formula & space group & system & theory & remark & result \\
\hline
LaPtRhGe2 & P4/nmm & - & hybrid DFT (HSE06) & - & density of states within about 0.2 eV of the Fermi level 0.322 states/eV per atom \\
Rh6Al2B & Fm-3m & (111) surface, 9.0 Å film & DFT (r2SCAN) & doubtful & density of states within about 0.2 eV of the Fermi level 0.631 states/eV per atom \\
ZrNiCuAl (11-20) surface & No. 187 & 6.2-Å-thick slab & hybrid DFT (HSE06) & - & density of states within about 0.2 eV of the Fermi level 0.600 states/eV per atom \\
LaHf2Ir2 (100) surface & No. 139 & 4.5-Å-thick slab & DFT-PBEsol & - & density of states within about 0.2 eV of the Fermi level 1.054 states/eV per atom \\
Y2InN & Cmcm & - & DFT-PBEsol & - & density of states within about 0.2 eV of the Fermi level 0.653 states/eV per atom \\
Sn2MnTe4 (100) surface & No. 12 & 13.5-Å-thick slab & hybrid DFT (HSE06) & - & density of states within about 0.2 eV of the Fermi level 0.297 states/eV per atom; spin polarisation near the Fermi level 22.22 %; largest spin moment on one atom 4.322 μB \\
Ba2AuSe (100) surface & No. 63 & 11.3-Å-thick slab & HISS & doubtful & density of states within about 0.2 eV of the Fermi level 0.452 states/eV per atom \\
Fe8N & - & (101)-oriented film, approximately 8 Å thick, with Al on the outermost Fe sites & hybrid DFT (HSE06) & - & density of states within about 0.2 eV of the Fermi level 0.254 states/eV per atom; spin polarisation near the Fermi level -16.17 %; largest spin moment on one atom 3.198 μB \\
Zr3Co2Ga4 & C2/m & (010) surface, 8.1 Å film & DFT-PBEsol & - & density of states within about 0.2 eV of the Fermi level 0.834 states/eV per atom \\
InGeTe3 (010) surface & No. 11 & 4.2-Å-thick slab & DFT-PBEsol & - & density of states within about 0.2 eV of the Fermi level 0.503 states/eV per atom \\
RhNi (100) surface & No. 141 & 3.6-Å-thick slab & DFT-PBEsol & - & density of states within about 0.2 eV of the Fermi level 2.045 states/eV per atom; spin polarisation near the Fermi level -27.27 %; largest spin moment on one atom 0.687 μB \\
Mg5In2Ga & No. 139 & - & SOGGA & - & density of states within about 0.2 eV of the Fermi level 0.410 states/eV per atom \\
Sn4SbP2 & No. 166 & - & DFT (LDA) & doubtful & density of states within about 0.2 eV of the Fermi level 0.381 states/eV per atom \\
CaNiAsN (100) surface & No. 129 & 7.3-Å-thick slab & DFT (LDA) & - & density of states within about 0.2 eV of the Fermi level 0.528 states/eV per atom \\
CaHg2 (11-20) surface & No. 191 & 12.2-Å-thick slab & r2SCAN+D3(BJ)-ATM+SOC & doubtful & density of states within about 0.2 eV of the Fermi level 0.625 states/eV per atom \\
Rh7Pt2 (0001) surface & No. 162 & 19.8-Å-thick slab & DFT-PBEsol & - & density of states within about 0.2 eV of the Fermi level 1.566 states/eV per atom \\
Ba2IrO3 & No. 71 & - & DFT (LDA) & - & density of states within about 0.2 eV of the Fermi level 0.267 states/eV per atom \\
RuIr3 & R-3m & (11-20) surface, 6.7 Å film & DFT (r2SCAN) & - & density of states within about 0.2 eV of the Fermi level 1.359 states/eV per atom \\
SrTl3 & - & (111)-oriented film, approximately 8 Å thick, with La on the outermost Sr sites & PBEsol+SOC & doubtful: the k-mesh, or the interpolation on it, may be too coarse & density of states within about 0.2 eV of the Fermi level 0.768 states/eV per atom \\
ordered Zr0.5Ti0.5B2 & No. 191 & - & HSE12s & - & density of states within about 0.2 eV of the Fermi level 0.110 states/eV per atom \\
Zr2Se & P63/mmc & (11-20) surface, 6.9 Å film & DFT-PBEsol & - & density of states within about 0.2 eV of the Fermi level 0.890 states/eV per atom \\
Au4Ag3Al (110) surface & No. 123 & 10.5-Å-thick slab & optB88-vdW & doubtful & density of states within about 0.2 eV of the Fermi level 0.310 states/eV per atom \\
ordered Ta0.5Nb0.5Mo (010) surface & No. 35 & 4.6-Å-thick slab & hybrid DFT (HSE06) & - & density of states within about 0.2 eV of the Fermi level 0.899 states/eV per atom \\
BaAg2BSe4 (100) surface & No. 121 & 10.2-Å-thick slab & DFT (LDA) & - & density of states within about 0.2 eV of the Fermi level 0.434 states/eV per atom \\